CrB-type niobium monoboride by DFT (PBE) (remark: without LO-TO splitting) → highest phonon wavenumber at q = 0 (without LO–TO splitting) 593 cm^-1
B2 rhodium aluminide, at 1.5 GPa by DFT (PBEsol) → V/N 13.0 Å³/atom
LiF in Fm-3m, at 3 GPa by HSE06 hybrid DFT → calculated band gap E_g 11.97 eV; vs observed: LiF (NaCl structure, Fm-3m) at ambient pressure: band gap = 13.6 eV
BaAlSi in P-6m2, on the lattice of BaAlGe by DFT (PBEsol) → bulk resistivity × MFP, directional mean 20.62 10⁻¹⁶ Ω m², product of resistivity and electron mean free path in the ab plane 16.50 10⁻¹⁶ Ω m², ρ × λ parallel to the c axis 41.24 10⁻¹⁶ Ω m², Voigt-Reuss-Hill Poisson ratio ν_VRH 0.185, v_L (polycrystal) 4.982 km/s, speed of sound (shear waves, polycrystal) 3.096 km/s
zinc-blende ZnSe in F-43m, +0.75% biaxial strain in the (001) plane by PBE0@PBE → calculated direct band gap 3.055 eV; vs observed: unstrained ZnSe (zincblende, F-43m): band gap = 2.67 eV
Pd (palladium) in Fm-3m by DFT (PBEsol) → a 3.874 Å, mass density 12.15 g/cm^3, ⟨d_NN⟩ 2.740 Å, shortest Pd–neighbor distance in the first coordination shell 2.740 Å, d_max from Pd to its first coordination shell 2.740 Å; vs observed: a = 3.89 Å (fcc), density = 12.02 g/cm³ (wrought metal)
Ca2Pb (dicalcium plumbide) in Fm-3m by DFT (PBEsol) → enthalpy of formation -0.55 eV atom⁻¹; vs observed: Ca2Pb (orthorhombic, Pnma): formation enthalpy = -209.2 kJ/mol (298 K)
ZrV2C3 in I4/mmm by PET-OMat-S (machine-learned potential) → V/N 10.5 Å³/atom
SrAg2Ge2 in I4/mmm by DFT-LDA → near-Fermi-level density of states (DOS, window half-width ≈ 0.2 eV) 0.296 states/eV per atom
TiTaC2 in P4/mmm by DFT (PBEsol) → V/N 10.5 Å³/atom
Pb2MgSe2Te in I4/mmm by DFT-LDA → calculated direct band gap 0.841 eV
Nb4Si2CN in P-3m1 by PET-MAD-S 1.6 (machine-learned potential) → bulk elastic modulus 209 GPa